DFT results

WNbCN in R3m by MACE-MPA-0 (machine-learned potential) => formation energy -0.4 eV per atom
CuAl2 in I4/mmm by PET-OMat-S (machine-learned potential) => formation energy -0.1 eV per atom; vs observed: CuAl2 (θ, I4/mcm): formation enthalpy = -40.2 kJ/mol
WMoS2Te2 in P-6m2 by PBEsol (remark: doubtful: it includes the strain energy of another functional's geometry) => formation energy -0.4 eV per atom
Au2PdSn in Fm-3m by r²SCAN => formation energy -0.1 eV per atom
SrEu2Rh8B6 in Fmmm by PBE+U => formation energy -0.6 eV per atom
CdPbSe2 in P-4m2 by LAK (remark: doubtful: it includes the strain energy of another functional's geometry) => formation energy -0.6 eV per atom
Sc2InGaSe6 in R3 by PBEsol => formation energy -1.0 eV per atom
Ge2SSe in Pmmn by PBE => formation energy -0.2 eV per atom
SrFeOTe in Cmcm by r²SCAN (remark: doubtful: it includes the strain energy of another functional's geometry) => formation energy -1.3 eV per atom
Sn2BiNbO6 in P4/mmm by vdW-DF-C09 (remark: doubtful: it includes the strain energy of another functional's geometry) => formation energy -1.5 eV per atom
InFeO3 in R32 by PBE => formation energy -1.3 eV per atom
Ba3ZrHf2O9 in P-3m1 by PBEsol (remark: doubtful: it includes the strain energy of another functional's geometry) => formation energy -3.5 eV per atom
LiCuMn4S8 in F-43m by r²SCAN (remark: doubtful: it includes the strain energy of another functional's geometry) => formation energy -0.9 eV per atom
In3GaP3Sb in Pm by PET-OMAD-S (machine-learned potential) => formation energy -0.1 eV per atom
LaLuAl2O6 in Imm2 by MACE-MPA-0 (machine-learned potential) => formation energy -3.4 eV per atom
ScInAlN3 in P3m1 by PET-OMAD-S (machine-learned potential) => formation energy -1.0 eV per atom
In3PSb2 in P3m1 by PBEsol+D3(BJ) (remark: doubtful: it includes the strain energy of another functional's geometry) => formation energy 0.0 eV per atom
BaSrCoO3 in C2/c by PBE+U => formation energy -2.5 eV per atom
Nb2AsP in P-6m2 by PBEsol => formation energy -0.9 eV per atom
Ti2ZnN2 in P4mm by RPBE => formation energy -0.7 eV per atom
TlI-type silver chloride by PBE => formation energy -0.4 eV per atom; vs observed: AgCl (chlorargyrite, Fm-3m): formation enthalpy = -127.1 kJ/mol (298.15 K)
Sn2Si5C2Ge5 in R3m by optB88-vdW (remark: doubtful: it includes the strain energy of another functional's geometry) => formation energy 0.4 eV per atom
FeCo2Ni in I4/mmm by SevenNet-l3i5 (machine-learned potential) => formation energy -0.1 eV per atom
Mo6PtAl in Pm-3 by PET-OMat-S (machine-learned potential) => formation energy -0.2 eV per atom
CaMg2 in P63/mmc by PBEsol => formation energy -0.1 eV per atom; vs observed: formation enthalpy = -40.2 kJ/mol (Laves phase, 298 K, Sn solution calorimetry)
SrPtZnGa in R3m by PET-OMAD-S (machine-learned potential) => formation energy -0.6 eV per atom
BaSnTi2O7 in Imma by SevenNet-0 (machine-learned potential) => formation energy -2.6 eV per atom
PtZnSeTe in P4/mmm by r²SCAN => formation energy -0.3 eV per atom
cubic GeTe in Fm-3m by r2SCAN+rVV10 => formation energy 0.0 eV per atom; vs observed: GeTe (R3m): formation enthalpy = -33.5 kJ/mol
Pt2PdNiSi4 in Pm by PET-OMat-S (machine-learned potential) => formation energy -0.6 eV per atom
HfSnSi2O8 in P3 by RPBE (remark: doubtful: it includes the strain energy of another functional's geometry) => formation energy -2.3 eV per atom
WMoN2 in P6_3/mmc by PET-OMat-S (machine-learned potential) => formation energy -0.3 eV per atom